crystal	symmetry	system	functional	computed electronic band gap [eV]
GeSi2N4(010) surface	P21/m	t_film = 5.9 Å	HSE06@PBE	3.0
GeSSe	P3m1	-	HSE06	0.7
PbTiO3	I4/mcm	-	PBE	1.6
Cd2SeSO8	Pm	-	LDA	2.1